{"formula": "adsorbed HfI4 on CH3-terminated amorphous SiO2, with 4.1 CH3 per nm² bonded to surface Si", "case": "coverage 0.69 per nm², reacted: split into HfI3 (on O) and I (on Si), 1 Hf-I bond opened", "xc": "rev-vdW-DF2//r²SCAN+rVV10", "remark": "not checked against measurements; one small patch, and a learned potential made the glass; other products may be lower", "adsorption energy of the reacted state relative to the gas-phase molecule (negative if exothermic) [eV]": -1.14}
{"formula": "SiH2I2 adsorbed on bare Si(100), with buckled dimers (p(2×2))", "case": "coverage 0.85 per nm², reacted: split into SiH2I (on Si) and I (on Si), 1 I-Si bond opened", "xc": "HSE06-D3//r²SCAN+rVV10", "remark": "the same calculation in r2SCAN+rVV10 missed its lab check; other products may be lower", "adsorption energy of the reacted state relative to the gas-phase molecule (negative if exothermic) [eV]": -3.33}
{"formula": "SiMe3(NHSiMe3) adsorbed on bare monoclinic HfO2(-111)", "case": "coverage 0.76 per nm², reacted: split into SiC3H9 (on O) and SiC3H10N (on Hf), 1 Si-N bond opened", "xc": "ωB97M-V//r²SCAN+rVV10", "remark": "not checked against measurements; other products may be lower", "adsorption energy of the reacted state relative to the gas-phase molecule (negative if exothermic) [eV]": -2.57}
{"formula": "SiMe3F adsorbed on bare C54-TiSi2(001)", "case": "coverage 0.64 per nm², reacted: split into SiC3H9 (on Si and Ti) and F (on Ti), 1 Si-F bond opened", "xc": "r²SCAN+rVV10", "remark": "not checked against measurements; the thin slab distorts; the surface is metastable, as it has a lower form; other products may be lower", "adsorption energy of the reacted state relative to the gas-phase molecule (negative if exothermic) [eV]": -1.33}
{"formula": "O3 adsorbed on the clean InP(110) surface", "case": "coverage 0.68 per nm², reacted: split into 3 × O (on In and P), 2 O-O bonds opened", "xc": "rev-vdW-DF2//r²SCAN+rVV10", "remark": "the same calculation in r2SCAN+rVV10 missed its lab check; other products may be lower", "adsorption energy of the reacted state relative to the gas-phase molecule (negative if exothermic) [eV]": -8.99}
{"formula": "SiMe2(NMe2)2 adsorbed on bare W(110)", "case": "coverage 0.88 per nm², reacted: split into SiC5H15N2 (on W) and CH3 (on W), 1 Si-C bond opened", "xc": "r²SCAN+rVV10", "remark": "this method missed its lab check; other products may be lower", "adsorption energy of the reacted state relative to the gas-phase molecule (negative if exothermic) [eV]": -3.03}
{"formula": "O3 adsorbed on bare Ta(110)", "case": "coverage 0.81 per nm², reacted: split into 3 × O (on Ta), 2 O-O bonds opened", "xc": "vdW-DF2", "remark": "the same calculation in r2SCAN+rVV10 missed its lab check", "adsorption energy of the reacted state relative to the gas-phase molecule (negative if exothermic) [eV]": -16.59}
{"formula": "OH adsorbed on GaN(0001), with NH2 on three in four of the top Ga atoms and NH3 on the rest", "case": "coverage 0.95 per nm², reacted: OH2 (with H from the surface, unbound)", "xc": "HSE06-D3//r²SCAN+rVV10", "remark": "not checked against measurements; the slab has an unscreened polarization field; other products may be lower", "adsorption energy of the reacted state relative to the gas-phase molecule (negative if exothermic) [eV]": -0.98}
{"formula": "dicobalt hexacarbonyl tert-butylacetylene adsorbed on bare monoclinic ZrO2(-111)", "case": "coverage 0.75 per nm², reacted: 2 of its O on 1 Zr, 1 of its Co on 1 O, rearranged, and in the adsorbate 1 Co-C bond opened and 1 C-C and 1 Co-C bonds formed", "xc": "rev-vdW-DF2//r²SCAN+rVV10", "remark": "not checked against measurements; other products may be lower", "adsorption energy of the reacted state relative to the gas-phase molecule (negative if exothermic) [eV]": -1.64}
{"formula": "TiCl4 adsorption on the bare tetragonal-phase SrTiO3(001) slab, TiO2 termination", "case": "coverage 0.83 per nm², reacted: split into Ti (on O and Sr) and 4 × Cl (on Ti), 4 Ti-Cl bonds opened", "xc": "RPBE-D3//r²SCAN+rVV10", "remark": "not checked against measurements; the real surface's reconstruction is left out; other products may be lower", "adsorption energy of the reacted state relative to the gas-phase molecule (negative if exothermic) [eV]": -3.43}
{"formula": "adsorbed MoO2Cl2 on bare Co(0001)", "case": "coverage 1.19 per nm², reacted: split into MoO2Cl (on Co) and Cl (on Co), 1 Mo-Cl bond opened", "xc": "r²SCAN+rVV10", "remark": "this method missed its lab check; other products may be lower", "adsorption energy of the reacted state relative to the gas-phase molecule (negative if exothermic) [eV]": -3.09}
{"formula": "H2S on an AlN(10-10) slab terminated by one NH2 per top Al atom and one H per top N atom", "case": "coverage 1.08 per nm², reacted: split into SH (unbound) and H (on N), 1 S-H bond opened", "xc": "r²SCAN+rVV10", "remark": "not checked against measurements; other products may be lower", "adsorption energy of the reacted state relative to the gas-phase molecule (negative if exothermic) [eV]": -0.65}
{"formula": "adsorbed WF6 on a bare β-Ga2O3 (010) surface", "case": "coverage 0.73 per nm², reacted: split into WF5 (on Ga and O) and F (on Ga), 1 W-F bond opened", "xc": "ωB97M-V//r²SCAN+rVV10", "remark": "not checked against measurements; the surface is metastable, as it has a lower form; other products may be lower", "adsorption energy of the reacted state relative to the gas-phase molecule (negative if exothermic) [eV]": -3.57}
{"formula": "trisilylamine adsorbed on bare Pt(111)", "case": "coverage 0.94 per nm², reacted: split into Si3NH3 (on Pt) and 6 × H (on Pt), 6 Si-H bonds opened", "xc": "vdW-DF2", "remark": "the same calculation in r2SCAN+rVV10 missed its lab check", "adsorption energy of the reacted state relative to the gas-phase molecule (negative if exothermic) [eV]": -3.24}
{"formula": "trisilylamine adsorbed on bare NiSi(010), in the setting Pnma, whose b is the shortest axis", "case": "coverage 0.89 per nm², reacted: split into Si3NH7 (on Ni and Si), H (on Si) and H (on Ni), 2 Si-H bonds opened", "xc": "r²SCAN+rVV10", "remark": "not checked against measurements; the thin slab distorts; the surface is metastable, as it has a lower form; other products may be lower", "adsorption energy of the reacted state relative to the gas-phase molecule (negative if exothermic) [eV]": -2.82}
{"formula": "AlMeCl2 adsorbed on bare RuAl(110)", "case": "coverage 1.00 per nm², reacted: split into AlCH3Cl (on Ru) and Cl (on Al and Ru), 1 Al-Cl bond opened", "xc": "rev-vdW-DF2", "remark": "the same calculation in r2SCAN+rVV10 missed its lab check; counts from the monomer, though the vapour can be largely dimers; other products may be lower", "adsorption energy of the reacted state relative to the gas-phase molecule (negative if exothermic) [eV]": -2.31}
{"formula": "ZrCl4 on bare tetragonal rutile SnO2(110)", "case": "coverage 0.78 per nm², reacted: split into ZrCl3 (on O and Sn) and Cl (on Sn), 1 Zr-Cl bond opened", "xc": "HSE06-D3//r²SCAN+rVV10", "remark": "not checked against measurements; depends on the slab's thickness; other products may be lower", "adsorption energy of the reacted state relative to the gas-phase molecule (negative if exothermic) [eV]": -4.45}
{"formula": "XeF2 on Ge(100)-(2×1) with each dimer atom capped by a single H", "case": "coverage 0.78 per nm², reacted: split into Xe (unbound) and 2 × F (on Ge), 2 Xe-F bonds opened", "xc": "rev-vdW-DF2//r²SCAN+rVV10", "remark": "not checked against measurements; other products may be lower", "adsorption energy of the reacted state relative to the gas-phase molecule (negative if exothermic) [eV]": -4.78}
{"formula": "MoOCl4 on the bare Ta-terminated θ-TaN(0001) surface", "case": "coverage 1.12 per nm², reacted: split into MoCl2 (on Ta), O (on Ta) and 2 × Cl (on Ta), 1 Mo-O and 2 Mo-Cl bonds opened", "xc": "rev-vdW-DF2", "remark": "the same calculation in r2SCAN+rVV10 missed its lab check; the surface is metastable, as it has a lower form", "adsorption energy of the reacted state relative to the gas-phase molecule (negative if exothermic) [eV]": -10.23}
{"formula": "Si(nPr)Cl3 adsorbed on Mo(110), with half a layer of O in threefold hollows (2×1)", "case": "coverage 0.89 per nm², reacted: split into SiC3H7Cl2 (on O) and Cl (on Mo), 1 Si-Cl bond opened", "xc": "r²SCAN+rVV10", "remark": "not checked against measurements; other products may be lower", "adsorption energy of the reacted state relative to the gas-phase molecule (negative if exothermic) [eV]": -2.31}
{"formula": "atomic N adsorbed on 4H-SiC(0001), with one OH on each top Si atom", "case": "coverage 1.02 per nm², reacted: NH (with H from the surface, on O)", "xc": "HSE06-D3//r²SCAN+rVV10", "remark": "not checked against measurements; an idealized termination; other products may be lower", "adsorption energy of the reacted state relative to the gas-phase molecule (negative if exothermic) [eV]": -1.49}
{"formula": "SiH4 on bare tetragonal rutile GeO2(110)", "case": "coverage 0.93 per nm², reacted: split into SiH3 (on O) and H (on Ge), 1 Si-H bond opened", "xc": "RPBE-D3//r²SCAN+rVV10", "remark": "not checked against measurements; depends on the slab's thickness; other products may be lower", "adsorption energy of the reacted state relative to the gas-phase molecule (negative if exothermic) [eV]": -1.54}
{"formula": "SiCl2 on an amorphous Al2O3 film surface with [OH] = 7.2 nm⁻²", "case": "coverage 0.90 per nm², reacted: SiOHCl2 (with OH from the surface, on Al)", "xc": "rev-vdW-DF2//r²SCAN+rVV10", "remark": "not checked against measurements; one small patch, and a learned potential made the glass; the surface is metastable, as it has a lower form; other products may be lower", "adsorption energy of the reacted state relative to the gas-phase molecule (negative if exothermic) [eV]": -1.70}
{"formula": "H2O adsorbate on a bare diamond(100) slab, symmetric (2×1) dimer reconstruction", "case": "coverage 0.99 per nm², reacted: split into OH (on C) and H (on C), 1 O-H bond opened", "xc": "RPBE-D3//r²SCAN+rVV10", "remark": "the same calculation in r2SCAN+rVV10 missed its lab check; other products may be lower", "adsorption energy of the reacted state relative to the gas-phase molecule (negative if exothermic) [eV]": -3.04}
{"formula": "SiMe2(NMe2)2 adsorbed on Ru(0001), with a full layer of H in fcc hollows", "case": "coverage 0.99 per nm², reacted: SiC6H19N2 (with H from the surface, unbound)", "xc": "vdW-DF2", "remark": "not checked against measurements; other products may be lower", "adsorption energy of the reacted state relative to the gas-phase molecule (negative if exothermic) [eV]": -0.66}
{"formula": "MoF6/CoSi2(111) adsorption system, bare substrate with Si-Co-Si trilayer termination", "case": "coverage 0.91 per nm², reacted: split into MoF4 (on Co and Si) and 2 × F (on Si), 2 Mo-F bonds opened", "xc": "vdW-DF2", "remark": "not checked against measurements; other products may be lower", "adsorption energy of the reacted state relative to the gas-phase molecule (negative if exothermic) [eV]": -2.62}
{"formula": "Br2 adsorption complex on Si0.5Ge0.5(100)-(2x1) at an hydrogen coverage of one atom per dimer atom", "case": "coverage 0.82 per nm², reacted: split into Br (on Ge) and Br (on Si), 1 Br-Br bond opened", "xc": "HSE06-D3//r²SCAN+rVV10", "remark": "not checked against measurements; one random arrangement of the alloy; other products may be lower", "adsorption energy of the reacted state relative to the gas-phase molecule (negative if exothermic) [eV]": -2.84}
{"formula": "SiMe3Cl adsorbed on bare bixbyite Y2O3(111)", "case": "coverage 0.52 per nm², reacted: split into SiC3H9 (on O and Y) and Cl (on Y), 1 Si-Cl bond opened", "xc": "ωB97M-V//r²SCAN+rVV10", "remark": "not checked against measurements; other products may be lower", "adsorption energy of the reacted state relative to the gas-phase molecule (negative if exothermic) [eV]": -3.94}
{"formula": "adsorbed PH3 on a bare β-Mo2N (001) surface", "case": "coverage 0.69 per nm², reacted: split into PH (on Mo) and 2 × H (on Mo), 2 P-H bonds opened", "xc": "r²SCAN+rVV10", "remark": "this method missed its lab check; the surface is metastable, as it has a lower form; other products may be lower", "adsorption energy of the reacted state relative to the gas-phase molecule (negative if exothermic) [eV]": -3.35}
{"formula": "AlCl3 on the fluorinated (0001) surface of wurtzite ZnO, bridging F density 5.6 nm⁻²", "case": "coverage 0.92 per nm², reacted: split into AlCl2 (on F and Zn) and Cl (on Zn), 1 Al-Cl bond opened", "xc": "r²SCAN+rVV10", "remark": "not checked against measurements; the slab has an unscreened polarization field; counts from the monomer, though the vapour can be largely dimers; other products may be lower", "adsorption energy of the reacted state relative to the gas-phase molecule (negative if exothermic) [eV]": -4.18}
{"formula": "H2O adsorbed on GaAs(110), with one OH on each top Ga and one H on each top As", "case": "coverage 0.74 per nm², reacted: split into OH2 (with H from the surface, unbound) and H (on O), 1 O-H bond opened", "xc": "r²SCAN+rVV10", "remark": "not checked against measurements; the surface is metastable, as it has a lower form; other products may be lower", "adsorption energy of the reacted state relative to the gas-phase molecule (negative if exothermic) [eV]": -1.12}
{"formula": "Zr(NMe2)4 adsorbed on TiN(111), with a full layer of O in the places of the next N, and H on one O in three", "case": "coverage 0.62 per nm², reacted: ZrC8H26N4 (with H2 from the surface, on O)", "xc": "rev-vdW-DF2", "remark": "not checked against measurements; an idealized termination; other products may be lower", "adsorption energy of the reacted state relative to the gas-phase molecule (negative if exothermic) [eV]": -3.36}